With AM05, we obtain for I substituting for Se (next to 4 Ca) in BaCa2MgSe4 in Cmcm (1 in 16) (remark: doubtful: it includes the strain energy of another functional's geometry) a ΔE_sub of 1.12 eV.
With r2SCAN+rVV10, we obtain for P-site S (SP) in PdP3 (palladium phosphide) in Im-3 (1 in every 24 substituted) a ΔE_sub of 0.38 eV.
Calculations on As substituting for Si (site 7 of 7) in GeSi13 in Cm (1 in 65) with DFT (PBEsol) yield a ΔE_sub of 0.38 eV.
With HSE06 hybrid DFT, we obtain for C-site N (NC) (next to 1 Ti and 3 W) in WTiSiC3 in P3m1 (1 in every 12 substituted) a ΔE_sub of -1.77 eV.
Calculations on Pd-site Li (LiPd) (site 6 of 7) in Pd13B2 (palladium boride) in P-1 (1 in every 26 substituted) with r2SCAN+SOC (remark: doubtful: it includes the strain energy of another functional's geometry) yield a ΔE_sub of -0.64 eV.
With DFT (PBEsol), we obtain for In substituting for Mg in MgY3Zn4 in R-3m (1 in 4) a ΔE_sub of -0.13 eV.
With mBEEF, we obtain for Te-site Sb (SbTe) in Cd3HgSe2Te2 in Cmm2 (1 in every 8 substituted) (remark: doubtful: it includes the strain energy of another functional's geometry) a ΔE_sub of 1.55 eV.
Calculations on Ga-site Mg (MgGa) in Mo2GaC MAX phase (1 in every 8 substituted) with r2SCAN meta-GGA yield a ΔE_sub of 0.41 eV.
Calculations on Se-site Te (TeSe) (site 2 of 2) in Hg4SSe3 in Pmn2_1 (1 in every 12 substituted) with r2SCAN+rVV10 (remark: doubtful: it includes the strain energy of another functional's geometry) yield a ΔE_sub of 0.21 eV.
With BEEF-vdW, we obtain for Ag substituting for Au in CuPd6AuSn4 in P-3m1 (1 in 4) (remark: doubtful: it includes the strain energy of another functional's geometry) a ΔE_sub of -0.05 eV.
With SCAN+rVV10, we obtain for Mg-site Ca (CaMg) (next to 1 Mg, 9 Ni, 3 Rh and 3 Y) in Mg3YRhNi7 intermetallic in Cm (1 in every 9 substituted) (remark: doubtful: it includes the strain energy of another functional's geometry) a ΔE_sub of 0.18 eV.
With r2SCAN meta-GGA, we obtain for Ti-site Zn (ZnTi) in tausonite (SrTiO3) (1 in every 8 substituted) a ΔE_sub of 9.18 eV.
Calculations on In-site Sn (SnIn) in Li2AgInCl6 (lithium silver indium chloride) in R3 (1 in every 4 substituted) with DFT (PBEsol) yield a ΔE_sub of 1.03 eV.
With MACE-MPA-0 (machine-learned potential), we obtain for O-site Se (SeO) (site 4 of 4) in SnAl4O7 (tin aluminum oxide) in Pmn2_1 (1 in every 28 substituted) a ΔE_sub of 5.16 eV.
With optB88-vdW, we obtain for C-site Br (BrC) in B1 HfC (1 in every 16 substituted) (remark: doubtful: it includes the strain energy of another functional's geometry) a ΔE_sub of 3.13 eV.
With MACE-MPA-0 (machine-learned potential), we obtain for Zn-site Ga (GaZn) (site 3 of 3) in Sr5Zn6 intermetallic in C2/m (1 in every 18 substituted) a ΔE_sub of -0.32 eV.
With DFT-LDA, we obtain for Hf substituting for Zr in ZrNiAl in P-62m (1 in 9) (remark: doubtful: it includes the strain energy of another functional's geometry) a ΔE_sub of 0.01 eV.
Calculations on Au substituting for Ta in ferroelectric LiTaO3 in R3c (1 in 14) with HSE06 hybrid DFT yield a ΔE_sub of 12.80 eV.
With r2SCAN meta-GGA, we obtain for Te-site I (ITe) (site 2 of 2) in mitrofanovite Pt3Te4 in R-3m (1 in every 16 substituted) (remark: doubtful: it includes the strain energy of another functional's geometry) a ΔE_sub of 0.57 eV.
Calculations on Ca-site Cd (CdCa) in CaCu3 intermetallic in R-3m (1 in every 8 substituted) with PET-OMAD-S (machine-learned potential) yield a ΔE_sub of 1.12 eV.
Calculations on Ge-site Bi (BiGe) in ZnGeSn2O6 in R3 (1 in every 4 substituted) with DFT (PBEsol) yield a ΔE_sub of 0.47 eV.
Calculations on Al-site Ga (GaAl) (site 5 of 5) in CoPtNi3Al5 intermetallic in P4mm (1 in every 20 substituted) with r2SCAN+rVV10 yield a ΔE_sub of 0.58 eV.
Calculations on C-site Cl (ClC) in Zr4SiC2 in Cmcm (1 in every 8 substituted) with PET-OMat-S (machine-learned potential) yield a ΔE_sub of 0.29 eV.
With HSE06 hybrid DFT, we obtain for Pt-site Cu (CuPt) in PtPd6Ag intermetallic in P4/mmm (1 in every 4 substituted) a ΔE_sub of -0.65 eV.
Calculations on Ga-site W (WGa) in zinc-blende GaSb (1 in every 16 substituted) with HSE06 hybrid DFT (remark: doubtful: it includes the strain energy of another functional's geometry) yield a ΔE_sub of 4.40 eV.
With DFT (PBEsol), we obtain for As substituting for Ge (next to 3 Ge and 1 Sn) in Sn5Ge3Si4 in P3m1 (1 in 9) (remark: doubtful) a ΔE_sub of 0.20 eV.
With DFT (PBEsol), we obtain for Mo-site Mn (MnMo) in MoAl5 intermetallic in P6_322 (1 in every 6 substituted) a ΔE_sub of 0.81 eV.
Calculations on Zr-site Ti (TiZr) (next to 5 Rh and 3 Ru) in Zr3RuRh2 intermetallic in P-3m1 (1 in every 18 substituted) with DFT (PBEsol) yield a ΔE_sub of 0.17 eV.
Calculations on S-site Pd (PdS) in orthorhombic InS in Pnnm (1 in every 16 substituted) with SCAN+rVV10 (remark: doubtful: it includes the strain energy of another functional's geometry) yield a ΔE_sub of 1.94 eV.
Calculations on In substituting for Pd in Ba4PdAg3 in Pmm2 (1 in 4) with r2SCAN meta-GGA yield a ΔE_sub of 0.24 eV.
With r2SCAN-L, we obtain for Cu-site Ta (TaCu) in La2Cu2O5 (lanthanum copper oxide) in Pbam (1 in every 8 substituted) (remark: doubtful: it includes the strain energy of another functional's geometry) a ΔE_sub of -5.32 eV.
With DFT (PBEsol), we obtain for Al-site Zn (ZnAl) in Zr2InAl intermetallic in P4/mmm (1 in every 8 substituted) a ΔE_sub of 0.44 eV.